Computed values

(0 0 1) monoclinic LiAgF₄ surface (P2₁/c), t_film = 12.1 Å by PBEsol => mean NN distance 1.890 Å, height difference between the highest and lowest nuclei in the film 10.47 Å, shortest interatomic contact 1.795 Å
(101̄0) trigonal Fe₂Ni surface (P3̄m1), t_film = 7.0 Å by PBE => mean NN distance 2.404 Å, height difference between the highest and lowest nuclei in the film 4.790 Å, shortest interatomic contact 2.392 Å
WSi3C4 (P3m1), (11-20) surface, 6.2 Å film by PBE => mean NN distance 1.839 Å, height difference between the highest and lowest nuclei in the film 4.973 Å, shortest interatomic contact 1.762 Å
tantalum carbide, (110) thin film, approx. thickness 8 Å, Zr instead of the outermost Ta by PBEsol => mean NN distance 2.168 Å, geometric thickness (center to center of the outermost atoms) 6.222 Å, shortest interatomic distance between a substituted site and the remainder of the film 2.185 Å
(1 0 0) orthorhombic VCo₂NiSi₂ surface (Pmn2₁), t_film = 5.4 Å by PBE => mean NN distance 2.284 Å, height difference between the highest and lowest nuclei in the film 4.080 Å, shortest interatomic contact 2.215 Å
L10 NiFe (P4/mmm), (110) surface, 10.5 Å film by PBEsol => mean NN distance 2.448 Å, height difference between the highest and lowest nuclei in the film 8.718 Å, shortest interatomic contact 2.426 Å
Co2NiSi6 (I4/mmm), (100) surface, 3.8 Å film by PBE => mean NN distance 2.297 Å, height difference between the highest and lowest nuclei in the film 2.100 Å, shortest interatomic contact 2.278 Å
FeSb2 (Pnnm), (110) surface, 8.6 Å film by PBEsol (remark: doubtful) => mean NN distance 2.505 Å, height difference between the highest and lowest nuclei in the film 7.697 Å, shortest interatomic contact 2.493 Å